Computed values

monoclinic Na2CN2 (C2/m, No. 12) by DFT-r2SCAN → mean on site force constant (Na) 53 N/m, mean on site force constant (C) 848 N/m, mean on site force constant (N) 467 N/m
Tm2SiO5 (P21/c) by DFT-r2SCAN → mean on site force constant (Tm) 257 N/m, mean on site force constant (Si) 733 N/m, mean on site force constant (O) 273 N/m
tetragonal BeAl2S4 (I-42m, No. 121) by DFT-r2SCAN → mean on site force constant (Be) 132 N/m, mean on site force constant (Al) 210 N/m, mean on site force constant (S) 170 N/m
monoclinic Sr4Zr4O11 (Pm, No. 6) by DFT-r2SCAN → mean on site force constant (Sr) 97 N/m, mean on site force constant (Zr) 321 N/m, mean on site force constant (O) 156 N/m
hexagonal Pr(OH)3 by DFT-r2SCAN → mean on site force constant (Pr) 235 N/m, mean on site force constant (O) 359 N/m, mean on site force constant (H) 283 N/m
tetragonal MgMn2F6 (P42/mnm, No. 136) by r2SCAN+U → mean on site force constant (Mg) 185 N/m, mean on site force constant (Mn) 168 N/m, mean on site force constant (F) 104 N/m
orthorhombic ScB2C2 (Pbam, No. 55) by DFT-r2SCAN → mean on site force constant (Sc) 169 N/m, mean on site force constant (B) 402 N/m, mean on site force constant (C) 443 N/m
Rb2GeS3 (C2/m) by r2SCAN+rVV10 → mean on site force constant (Rb) 29 N/m, mean on site force constant (Ge) 268 N/m, mean on site force constant (S) 117 N/m